Simulation summary

Ag3Pd2La2 [C2/m] | r2SCAN | imaginary part of the interband dielectric function at 0.5 eV: 52 | imaginary part of the interband dielectric function at 0.75 eV: 37 | imaginary part of the interband dielectric function at 1 eV: 27 | imaginary part of the interband dielectric function at 1.25 eV: 22 | imaginary part of the interband dielectric function at 1.5 eV: 20 | imaginary part of the interband dielectric function at 2 eV: 13